Calculated properties

SrAg in No. 221 | PBEsol | ρ(300 K) 13.4 μΩ cm
Au2Sn in No. 140 | PBEsol | ρ(300 K) 19.0 μΩ cm
LuAgSn in No. 186 | PBEsol | ρ(300 K) 22.6 μΩ cm
WMoRh2 in Cmmm | r²SCAN | ρ(300 K) 7.3 μΩ cm